Calculated properties

MgO (space group Fm-3m), C on O's site, charge +2, spin 1, about C2v symmetry, nucleus: Mg with 5 O at 1.90 to 2.16 Å and 1 C at 2.10 Å, 2.1 Å from the atom with the most spin, mean of 2 alike
functional: PBEsol on HSE06 geometries
remark: this charge is never the stable one; the isotropic part lacks core polarization
²⁵Mg isotropic hyperfine coupling constant: 0.40 MHz
anisotropic ²⁵Mg hyperfine coupling constant b (A∥ = a + 2b): -0.74 MHz

a-In–Ga–Zn–O with cation ratio In:Ga:Zn = 3:2:1, H atom (neighbours In at 1.73 Å (which has 4 O), In at 2.40 Å (6 O); nearest O at 2.47 and 2.50 Å) at an O vacancy holding two H (charge 0; as two H on metals; the missing O was bonded to 2 In and 1 Zn; nearest metals In at 2.0 Å, Zn at 2.3 Å, In at 2.4 Å, Ga at 2.8 Å and Ga at 3.4 Å)
functional: DFT (r2SCAN)
remark: such values missed their lab check, which had only other elements; a learned potential made the glass
NQCC C_Q for ²H: 0.057 MHz
EFG asymmetry parameter η: 0.09

amorphous Al2O3 with a surface OH density of 7.2 nm⁻², N atom (in C6H19AlN3; bonded to 2 C and Al, and to Al of the surface) of reacted Al(NMe2)3 (turned into C6H19AlN3 (with H from the slab, on Al and O)), 0.90 nm⁻² coverage
functional: r²SCAN on r²SCAN+rVV10 geometries
remark: one small patch, and a learned potential made the glass; the surface is metastable, as it has a lower form; other products may be lower
ground-state partial charge on N from Bader analysis: -1.53 e
net Bader charge of the core-ionized nitrogen atom, core-hole charge included: -1.32 e
adsorbate Bader electron gain in the core-hole state (overstates charge transfer): 0.12

R3m InGaZnO4 with Ge substituted for 6.25% of the Ga atoms (7.7×10²⁰ cm⁻³), ordered uncharged dopants in a crystal with separate gallium and zinc layers, r2SCAN-optimized lattice of the undoped material, spin-orbit effects ignored
functional: DFT (r2SCAN)
remark: the same calculation in HSE06 missed its lab check
calculated band gap change of the undoped host at the same electron concentration in a jellium background: -0.001 eV
absorption-edge blueshift for the pristine host with as many added electrons and a uniform compensating background: 1.007 eV
optical mass of the pristine host at the same free-electron density with compensating jellium: 0.390 m_0
unscreened plasma energy ħω_p of the undoped host at the same electron density in jellium: 1.65 eV

W in place of one Si atom 5.1 Å below the Si-terminated PtSi(011) surface, axes b < a < c
functional: RPBE on rescaled rev-vdW-DF2 geometries
remark: the same calculation in rev-vdW-DF2 missed its lab check on pure metals
E_f(W_Si) with respect to solid W and Si: 3.47 eV

gaseous MeOH, name: methanol
functional: ωB97X-D3(BJ)
E_ZPE: 1.405 eV
lowest harmonic frequency: 307 cm^-1
highest normal-mode frequency (harmonic): 3882 cm^-1

Ni(CO)4(ads) → Ni(CO)3(ads) + CO(ads) on NiSi(010) (Ni–Si termination, axis order b < a < c)
functional: harmonic transition-state theory on optB88-vdW//rev-vdW-DF2
remark: the same calculation in rev-vdW-DF2 missed its lab check on barriers; it probably has a faster way to split
log10 k_fwd (s⁻¹) at 200 °C: 10.5
log10 k_fwd (s⁻¹) at 300 °C: 10.9
log10 k_fwd (s⁻¹) at 400 °C: 11.2
common logarithm of the rate constant of the back reaction in s⁻¹ per site, at 300 °C and unit coverages: 2.7
log10 γ at 300 °C, γ = reaction probability per gas-surface collision: 0.0

substitutional H on an O site (H_O) in low-density amorphous InGaZnO4 (4.75 g/cm³), -1 charge state, H–Ga bond length 1.55 Å, shortest H···O distance 2.69 Å
functional: DFT (r2SCAN)
remark: a learned potential made the glass; this method's wavenumbers just missed their lab check
highest harmonic vibrational frequency of H: 1921 cm^-1
Bader charge of H: -0.39 e